{"compound": "bare Ru(10-10) slab", "system": "reaction Ru(EtCp)2 → C14H17Ru* + H* (by C-H scission; Ru(EtCp)2 = bis(ethylcyclopentadienyl)ruthenium) at a full inhibitor layer of aniline (bound by aniline → C6H6N* + ½ H2; 3.3 per nm²), less one molecule per cell,, surface cell area 0.92 nm², p = 10 Pa", "method": "transition-state theory on optB88-vdW//r²SCAN+rVV10", "remark": "not checked against measurements; crowded by its periodic images; its electronic state is in doubt; r2SCAN+rVV10's magnetism here may be an artefact; with estimated vibrations", "Arrhenius activation energy of the surface reaction starting from the adsorbed state at 250 °C [eV]": 0.34, "log10[k(250 °C)/s⁻¹] for the adsorbed precursor state reacting": 10.3}
{"compound": "α-cristobalite SiO2(101) surface with a single-silanol density of 4.9 nm⁻²", "system": "reaction O-H* + MoCl5 → O-MoCl4* + HCl at a full inhibitor layer of (dimethylamino)trimethylsilane (bound by SiMe3(NMe2) + H* → SiC3H9* + C2H7N; 2.5 per nm²), surface cell area 1.63 nm², p = 10 Pa", "method": "transition-state theory on r²SCAN+rVV10", "remark": "not checked against measurements; with estimated vibrations", "Arrhenius activation energy of the surface reaction starting from the adsorbed state at 400 °C [eV]": 1.66, "log₁₀ of the Arrhenius prefactor for the surface reaction starting from the adsorbed state, in s⁻¹, at 400 °C": 10.7, "log10[k(400 °C)/s⁻¹] for the adsorbed precursor state reacting": -1.7, "log kb (base 10, backward reaction, s⁻¹) at 400 °C": 8.8, "log10 of the reactive sticking probability at 400 °C": -15.7}